ZnHgSe2 (space group I-42d, tetragonal), antisite Se on the Zn sublattice; DFT-HSE06 (remark: further charges may be stable); transition level above valence band (+2/+1) 0.27 eV; transition level below conduction band (+2/+1) 0.73 eV; transition level above valence band (+1/0) 0.43 eV; transition level below conduction band (+1/0) 0.58 eV
Sr2MgBiSb (space group Cmc21), Al on Mg's site; DFT-HSE06; transition level above valence band (+1/0) 1.16 eV; transition level below conduction band (+1/0) 0.02 eV
γ-yttrium pyrosilicate, H interstitial; DFT-HSE06; transition level above valence band (+1/-1) 4.33 eV; transition level below conduction band (+1/-1) 2.40 eV
wurtzite aluminum nitride, Ca-Ge pair (Ca(Al)–Ge(Al)); PBE0; transition level above valence band (+2/+1) 0.47 eV; transition level above valence band (+1/0) 1.03 eV; transition level above valence band (0/-2) 5.52 eV
chalcopyrite ZnGeP2 (space group I-42d), Fe on Zn's site; DFT-HSE06; transition level above valence band (0/-1) 1.38 eV; transition level below conduction band (0/-1) 0.51 eV
Ti2PtBa4O10 (space group Cmce, orthorhombic), antisite Pt on the Ba sublattice, 8f site, fractional coordinates 0, 0.23, 0.1; r2SCAN with HSE06 band edges; transition level above valence band (+2/+1) 0.47 eV; transition level below conduction band (+2/+1) 3.23 eV; transition level above valence band (+1/0) 1.10 eV; transition level below conduction band (+1/0) 2.61 eV; transition level above valence band (0/-2) 2.19 eV; transition level below conduction band (0/-2) 1.52 eV
Sr2GeSe4 (space group Ama2, orthorhombic), Se-site vacancy, Wyckoff position 8c at (0.06, 0.28, 0.14); DD-RSH-CAM (remark: further charges may be stable); transition level above valence band (+2/+1) 1.20 eV; transition level below conduction band (+2/+1) 2.09 eV; transition level above valence band (+1/0) 1.32 eV; transition level below conduction band (+1/0) 1.97 eV
K4GeSe4 (space group P-43n, cubic), antisite Se on the Ge sublattice, on the 2a site, fractional coordinates 0, 0, 0; r2SCAN+rVV10 with HSE06 band edges; transition level above valence band (+1/0) 0.67 eV; transition level below conduction band (+1/0) 2.56 eV; transition level above valence band (0/-1) 2.34 eV; transition level below conduction band (0/-1) 0.89 eV; transition level above valence band (-1/-2) 2.68 eV; transition level below conduction band (-1/-2) 0.56 eV
SrSeO3 (strontium selenite) (space group P2_1/c, monoclinic), Y-on-Sr substitution; r2SCAN+rVV10 with HSE06 band edges; transition level above valence band (+1/-1) 3.57 eV; transition level below conduction band (+1/-1) 2.32 eV
ScYO2Se (space group P2_1/m, monoclinic), Y-site vacancy; DFT-HSE06; transition level above valence band (-1/-3) 0.93 eV; transition level below conduction band (-1/-3) 2.32 eV
Sm2Ti2O5S2 (space group I4/mmm), O on S's site; DD-RSH-CAM (remark: 4f levels left out); transition level above valence band (+1/0) 0.25 eV; transition level below conduction band (+1/0) 2.44 eV
CaSi(BO3)2 (space group R-3), B vacancy; DFT-HSE06; transition level above valence band (-1/-2) 3.65 eV; transition level below conduction band (-1/-2) 4.20 eV; transition level above valence band (-2/-3) 3.98 eV; transition level below conduction band (-2/-3) 3.87 eV
Zn3CdSe4 (space group P-4m2, tetragonal), antisite Se on the Cd sublattice; r2SCAN+rVV10 with HSE06 band edges; transition level above valence band (-1/-2) 1.70 eV; transition level below conduction band (-1/-2) 0.40 eV
CaGeO3 perovskite (space group Pnma), Ge on Ca's site; DFT-HSE06 (remark: further charges may be stable); transition level above valence band (+2/0) 2.37 eV; transition level below conduction band (+2/0) 1.52 eV
MgCN2 (magnesium cyanamide) (space group P6_3/mmc, hexagonal), Sc-on-Mg substitution; DFT-HSE06 (remark: further charges may be stable); transition level above valence band (+1/-1) 3.88 eV; transition level below conduction band (+1/-1) 1.09 eV
AgCuCdSiS4 (space group I-4), V on Cu's site; DFT-HSE06; transition level above valence band (+2/+1) 0.32 eV; transition level below conduction band (+2/+1) 1.79 eV; transition level above valence band (+1/0) 2.11 eV; transition level below conduction band (+1/0) 0.00 eV